Compound & Symmetry & System & Theory & Theoretical band gap [eV] \\
\hline
ordered Cd$_{0.5}$Hg$_{0.5}$Se & Cm & (010) surface plane, t$_{film}$ = 10.8 Å & HSE & 1.47 \\